Calculated properties

formula  symmetry  case  theory  remark  result
rutile niobium(IV) oxide  -  -  DFT-LDA  -  total density of states (TDOS) at E_F 0.529 states/eV per atom
BiInSb2Te6  R3m, no. 160  at p = 2 GPa  PBE+D3(BJ)  -  total density of states (TDOS) at E_F 0.034 states/eV per atom
Tl2TaNbS5O  Pmmm, no. 47  at p = 2 GPa  GGA-PBE  doubtful  total density of states (TDOS) at E_F 0.212 states/eV per atom
cubic Laves phase HfV2  -  -  revPBE  -  total density of states (TDOS) at E_F 2.730 states/eV per atom
ScV  R-3m, no. 166  -  DFT-LDA  doubtful  total density of states (TDOS) at E_F 1.474 states/eV per atom; average v_F 3.281 10⁵ m/s
NiPdSi2  P21, no. 4  -  GGA-PBEsol  -  total density of states (TDOS) at E_F 0.260 states/eV per atom
Sr2TiNbSe6  P-3m1, no. 164  in the Ba2TiNbSe6 lattice  GGA-PBEsol  -  total density of states (TDOS) at E_F 0.154 states/eV per atom
Ta2Te3Se  P3m1  -  optB88-vdW  -  total density of states (TDOS) at E_F 1.046 states/eV per atom